{"compound": "gaseous carbon tetrafluoride (CF4)", "system": "C atom (bonded to 4 F), isolated molecule", "method": "r2SCAN on r2SCAN+rVV10 geometries", "Bader charge of C (ground state) [e]": 2.62, "Bader charge of C (with the core hole, counting its charge) [e]": 1.56}
{"compound": "amorphous SiO2 with 2.1 OSiMe3 and 2.1 OH per nm²", "system": "surface C atom (bonded to 3 H, and to O of the adsorbate; 1.9 Å below the adsorbate-free surface's top heavy atom) beside reacted RuO4 (turned into CH3O4Ru (with CH3 from the slab, on Si)), coverage 0.69 per nm²", "method": "r2SCAN on r2SCAN+rVV10 geometries", "remark": "one small patch, and a learned potential made the glass; the surface is metastable, as it has a lower form; other products may be lower", "Bader charge of C (ground state) [e]": 0.45, "Bader charge of C (with the core hole, counting its charge) [e]": -0.60}